| Compound | Space group | Functional | Remark | E_form [eV atom⁻¹] |
|---|---|---|---|---|
| Y3Ni3Zn2N2 | R-3m | DFT-r2SCAN | - | -0.4 |
| CrAu5As | P4/mmm | WC | not the ground state; doubtful: it includes the strain energy of another functional's geometry | 0.1 |